| compound | symmetry | case | theory | computed energy gap [eV] |
|---|---|---|---|---|
| thallium hexafluoroarsenate (TlAsF6) | #148 | (11-20) in-plane biaxial strain of +3% | GW (G0W0@PBEsol) | 8.85 |